Computed values

hybrid DFT (HSE06) gives the Al-F pair (AlZr–FO) in monoclinic zirconium oxide (space group P21/c) (S = 1/2 center of charge +1 and roughly C1 symmetry, on the O site coordinated by 3 Zr at 2.09 Å on average) (remark: a lower, rearranged state exists) a sum of Al atomic spin populations of 0.00 electrons, a sum of F atomic spin populations of 0.00 electrons, a sum of O atomic spin populations of 1.03 electrons and a sum of Zr atomic spin populations of -0.03 electrons.